transition-state theory on optB88-vdW//r2SCAN+rVV10 run on amorphous Si3N4 with 4.3 NH2 and 4.3 NH per nm², reaction N-H* + HfI4 → N-HfI3* + HI at a full inhibitor layer of acetic acid (bound by AcOH + NH2* → C2H3O2* + NH3; 4.3 per nm²), 1.16 nm² cell, gas at 10 Pa (remark: not checked against measurements; its edge-sharing tetrahedra may be unusually reactive; one patch of a glass that a learned potential made; the slab has a lower form; with estimated vibrations) finished: Arrhenius activation energy E_a with the adsorbed state as initial state, T = 250 °C = 1.70 eV, base-10 logarithm of the unimolecular rate constant from the adsorbed state in s⁻¹ at 250 °C = -3.2, log10 of the reverse rate constant in s⁻¹ at 250 °C = 8.5, lg of the reactive collision probability at the surface at 250 °C = -9.4
transition-state theory on optB88-vdW//r2SCAN+rVV10 run on methylated amorphous SiO2 as a model for SiOCH, with 2.8 Si–CH3 nm⁻² and 1.4 OH nm⁻², reaction Ru(PhEt)(Et-chd) → Ru(PhEt)* + Et-chd (Ru(PhEt)(Et-chd) = (1-ethyl-1,4-cyclohexadiene)(ethylbenzene)ruthenium), 1.45 nm² cell, gas at 10 Pa (remark: r2SCAN+rVV10 missed its lab check on sticking probabilities; a lower path may exist; an upper limit; from a constrained structure, not a true saddle; one patch of a glass that a learned potential made; the slab may have a lower form; with estimated vibrations) finished: Arrhenius activation energy E_a with the adsorbed state as initial state, T = 250 °C = 1.80 eV, base-10 logarithm of the unimolecular rate constant from the adsorbed state in s⁻¹ at 250 °C = -5.3, lg of the reactive collision probability at the surface at 250 °C = -14.0
transition-state theory on optB88-vdW//r2SCAN+rVV10 run on a-Al2O3 with a surface OH coverage of 7.2 per nm², reaction [C2H5O]* + MoF6 → F* + [C2H5O]MoF5 at a full inhibitor layer of ethanol (bound by EtOH + OH* → C2H5O* + H2O; 5.4 per nm²), 1.11 nm² cell, gas at 10 Pa (remark: not checked against measurements; a higher saddle may lie on the way; from a constrained structure, not a true saddle; one patch of a glass that a learned potential made; the slab has a lower form; with estimated vibrations) finished: Arrhenius activation energy E_a with the adsorbed state as initial state, T = 400 °C = 0.18 eV, base-10 logarithm of the unimolecular rate constant from the adsorbed state in s⁻¹ at 400 °C = 11.9, log10 of the reverse rate constant in s⁻¹ at 400 °C = 3.5, lg of the reactive collision probability at the surface at 400 °C = -2.5
transition-state theory on rev-vdW-DF2//r2SCAN+rVV10 run on bare Ru(0001), reaction Ru(EtCp)2 → C14H17Ru* + H* (by C-H scission; Ru(EtCp)2 = bis(ethylcyclopentadienyl)ruthenium) at a full inhibitor layer of iodoethane (bound by EtI → C2H4* + I* + ½ H2; 2.5 per nm²), less one molecule per cell,, 1.57 nm² cell, gas at 10 Pa (remark: not checked against measurements; with estimated vibrations) finished: Arrhenius activation energy E_a with the adsorbed state as initial state, T = 250 °C = 0.24 eV, base-10 logarithm of the unimolecular rate constant from the adsorbed state in s⁻¹ at 250 °C = 10.8, log10 of the reverse rate constant in s⁻¹ at 250 °C = 6.1, lg of the reactive collision probability at the surface at 250 °C = 0.0